Calculated properties

Compound; Case; Theory; Remark; Etch product desorption energy [eV]
bare wz-ZnO(10-10); reaction Zn(acac)2* + 2 H* (on O) → Zn vacancy holding 2 H + Zn(acac)2(g) at a top Zn atom (originally bonded to 3 O), 1.34 nm² supercell; rev-vdW-DF2//r2SCAN+rVV10; "not checked against measurements; a state may be metastable; crowded by its periodic images"; 2.60
MgF2(110) slab; reaction Mg(HCOO)2* → Mg vacancy + Mg(HCOO)2(g) at a top Mg atom (originally bonded to 5 F), 1.58 nm² supercell; RPBE//r2SCAN+rVV10; "not checked against measurements; a state may be metastable"; 2.81
CoCl2(10-14) slab; reaction Co(Me2amd)2* → Co vacancy + Co(Me2amd)2(g) (Me2amd = N,N'-dimethylacetamidinate) at a top Co atom (originally bonded to 5 Cl), 1.49 nm² supercell; rev-vdW-DF2//r2SCAN+rVV10; "not checked against measurements; another spin state is close in energy; its electronic state is in doubt"; 1.73
α-AlF3 (11-20) surface; reaction AlH2* + F* → Al vacancy + AlH2F(g) at a top Al atom (originally bonded to 5 F), 1.39 nm² supercell; r2SCAN+rVV10; not checked against measurements; 3.59
MgCl2(10-14) slab; reaction MgI* + Cl* → Mg vacancy + MgClI(g) at a top Mg atom (originally bonded to 5 Cl), 1.56 nm² supercell; RPBE//r2SCAN+rVV10; not checked against measurements; 1.67
bare bixbyite-type In2O3(111); reaction InCl3(PEt3)2* + 3 H* (on O) → In vacancy holding 3 H + InCl3(PEt3)2(g) at a top In atom (originally bonded to 5 O), 1.78 nm² supercell; ωB97M-V//r2SCAN+rVV10; "not checked against measurements; a state may be metastable"; 2.98
HfF4(100) slab; reaction Hf(C2H5)4* → Hf vacancy + Hf(C2H5)4(g) at a top Hf atom (originally bonded to 6 F), 1.52 nm² supercell; r2SCAN+rVV10; not checked against measurements; 1.26
LaCl3(10-10) slab; reaction La(acac)3* → La vacancy + La(acac)3(g) at a top La atom (originally bonded to 8 Cl), 1.96 nm² supercell; r2SCAN+rVV10; not checked against measurements; 4.37